Formula, Symmetry, Case, Method, Result
Ca2LaGa6, P6/mmm, "(10-10)-oriented surface, 12.7 Å thick film", PBEsol, mean distance to the nearest neighbour 2.736 Å; distance between the film's outermost nuclei 10.86 Å; shortest distance between two atoms 2.456 Å
Y5Ag, P4/mmm, "(101)-oriented surface, 13.6 Å thick film", r2SCAN, mean distance to the nearest neighbour 3.235 Å; distance between the film's outermost nuclei 12.40 Å; shortest distance between two atoms 3.013 Å
Sc2SbBi, Pbcm, "(010)-oriented surface, 3.6 Å thick film", r2SCAN, mean distance to the nearest neighbour 2.898 Å; distance between the film's outermost nuclei 2.130 Å; shortest distance between two atoms 2.880 Å
TaWSi, Ima2, "(010) surface, 9.0 Å film", r2SCAN, mean distance to the nearest neighbour 2.542 Å; distance between the film's outermost nuclei 7.576 Å; shortest distance between two atoms 2.424 Å
Ag8Ge, -, "(100) film, about 9 Å thick, with Zn for the outermost Ag", PBEsol, mean distance to the nearest neighbour 2.634 Å; height between the outermost atoms 6.625 Å; distance from a replaced site to the nearest atom of the rest of the film 2.614 Å
ScMo2Al4, I4/mmm, "(101) surface, 12.3 Å film", r2SCAN, mean distance to the nearest neighbour 2.621 Å; distance between the film's outermost nuclei 10.84 Å; shortest distance between two atoms 2.457 Å
Ca3Sc2HfAs6, C2/m, "(010)-oriented surface, 5.9 Å thick film", r2SCAN, mean distance to the nearest neighbour 2.734 Å; distance between the film's outermost nuclei 4.236 Å; shortest distance between two atoms 2.639 Å
aluminum diboride, P6/mmm, "(10-11)-oriented surface, 10.2 Å thick film", r2SCAN, mean distance to the nearest neighbour 1.894 Å; distance between the film's outermost nuclei 8.437 Å; shortest distance between two atoms 1.701 Å